Compound  Symmetry  Theory  Reflectance at 450 nm [%]  Reflectance at 550 nm [%]  Reflectance at 633 nm [%]  Reflectance at 650 nm [%]
Sc5Zn2Bi  I4/mcm  r2SCAN  39  40  47  50